formula	space group	theory	result
Hf₂C	Fd-3m	r2SCAN	length of lattice vector a 9.230 Å; density 12.47 g/cc; mean NN distance 2.257 Å
AlCo₃Pt₂	P2/m	BLYP+SOC	density of states N(E) averaged over approximately EF ± 0.2 eV 1.249 states/eV per atom; largest local spin magnetic moment μ_spin 1.197 μ_B; maximum absolute m_orb over all atomic sites 0.054 μ_B